Simulation summary

* ordered Ge₀.₅Si₀.₅O₂ (space group #47): DFT (PBE) V/N 9 Å^3/atom
* In2Ga2S3Se (space group Pm), Pb substituting for In (next to 1 Ga, 2 S and 1 Se), 1 in 8: DFT (PBEsol) (remark: doubtful: it includes the strain energy of another functional's geometry) substitutional energy 1.0 eV
* BiZn₂Ba₄Sb₃ (space group #8): DFT (PBE) ρ_calc 5.587 g/cm^3, average nearest-neighbor distance 3.055 Å, a-axis lattice constant 16.08 Å, unit cell dimension b 7.098 Å, lattice parameter c 7.311 Å, cell angle beta (conventional cell) 116.7 degrees
* L10 FeNi (space group #123): BLYP total magnetic moment per atom 1.6 μ_B/atom; vs experiment: Fe0.5Ni0.5 (alloy, Fm-3m): saturation moment per atom 1.56 μB (single crystal, 300 K, disordered, volume magnetization)